Calculated properties

Calculations on the (11-20) facet of AgRu in P-6m2 (d_slab = 4.0 Å) with DFT (PBEsol) yield a D(E) averaged from about 0.2 eV below to about 0.2 eV above EF of 1.635 states/eV per atom.

With PET-MAD-S 1.6+D3(BJ) (machine-learned potential), we obtain for a sheet of ordered Sb2S1.5Se1.5 in P2/m (thickness 1 layer) a cleavage energy Ecl of 0.32 J m-2.